Calculated properties

Sn3S2Se4 in C2/m | HSE06@PBE | calculated direct gap E_g,dir 1.442 eV